First-principles data

crystal; case; method; remark; barrier height from the separately adsorbed reactants [eV]
reaction Ni(Cp)* + H* → Ni* + CpH* on Ni/Si-terminated NiSi(111); -; RPBE//rev-vdW-DF2; "the saddle is only one stage's, and another may be higher; DFT didn't follow the whole path"; 1.63
MoO2(CH3)Br* + H* → MoO2Br* + CH4* step on the (111) surface of Mo; -; optB88-vdW//rev-vdW-DF2; the same calculation in rev-vdW-DF2 missed its lab check; 0.87
the reaction IrCp(CO)2* + O* → Ir(cyclo[CCHCHCHCH])(CO)2* + OH* on Ir(111); -; rev-vdW-DF2; this method missed its lab check; 1.30
reaction Ru(CH2CHCHCH2)(PhEt)* + O* → Ru(CH2CHCHCH2)* + cyclo[C(CH2CH3)CH(O)CHCHCHCH]* on Ru(10-11); PhEt: ethylbenzene; optB88-vdW//rev-vdW-DF2; "the same calculation in rev-vdW-DF2 missed its lab check; a lower path, on which other bonds change too, may exist; further bonds break past the saddle"; 3.42
the reaction Ti(CH3)2Cp2* + H* → Ti(CH3)2(Cp)* + CpH* on Si-terminated C54-TiSi2(111); -; RPBE//rev-vdW-DF2; only an estimate, as no saddle converged; 2.16
the reaction IrCl(CO)3* + SiI3* → Ir(CO)3* + SiClI3* on Si-terminated IrSi(011) (axes b < a < c); -; r2SCAN+rVV10//rev-vdW-DF2; "the same calculation in rev-vdW-DF2 missed its lab check; further bonds break past the saddle"; 1.39
the reaction CH2CHC* + O* → CHCHC* + OH* on Co(0001); -; r2SCAN+rVV10//rev-vdW-DF2; "the same calculation in rev-vdW-DF2 missed its lab check; its magnetic state may differ from rev-vdW-DF2's"; 1.21
the reaction CH3N(C)CH2CN(CH3)CH3* + O* → CH3N(C)CH2CN(CH2)CH3* + OH* on Ni(111); -; r2SCAN+rVV10//rev-vdW-DF2; the same calculation in rev-vdW-DF2 missed its lab check; 1.31